First-principles data

At the r2SCAN+rVV10 level, the band of the torsion of OH bonded to Si (the lower in wavenumber of 2 such; one mode per cell) at the reacting site after the step O-Ru(C5H5)(CO)2* + H2O → O-Ru(OH)(CO)2* + CpH (earlier: RuCpEt(CO)2 binds at O-H and loses Et as C2H6) on (101)-oriented alpha-cristobalite SiO2 with 4.9 Q3 Si-OH surface sites per nm² (in-plane cell area of 1.6 nm²) (remark: such values missed their lab check in r2SCAN+rVV10; the product may have lower forms; less sure, as it couples to atoms that were held) shows a harmonic vibrational wavenumber ν̃ of 558 cm-1 and a harmonic frequency with H replaced by D of 407 cm-1.